Computed values

crystal & system & theory & remark & Bader charge on C in the ground state [e] & Bader atomic charge q(C) in the core-hole final state, hole charge counted [e] & Bader electrons gained by the adsorbate upon core-hole creation (overestimates the charge transfer) \\
\hline
α-cristobalite SiO$_{2}$(101) containing 4.9 Si–H bonds per nm² & C atom (in C5H9O2; bonded to 2 C and O) of reacted acetylacetone (enol) (turned into C5H9O2 (with H from the slab, on Si)), coverage 0.61 × 10¹⁴ cm⁻² & r2SCAN on r2SCAN+rVV10 geometries & other products may be lower & 0.37 & -0.60 & 0.07 \\
clean m-HfO$_{2}$(001) & C atom (in C3H9Si; bonded to 3 H and Si; C-Si 1.86 Å; one of 2 alike) of reacted SiHMe3 (split into C3H9Si (on Hf and O) and H (on Hf)), coverage 0.95 × 10¹⁴ cm⁻² & r2SCAN on r2SCAN+rVV10 geometries & the surface is metastable, as it has a lower form; other products may be lower & -0.69 & -1.40 & 0.11 \\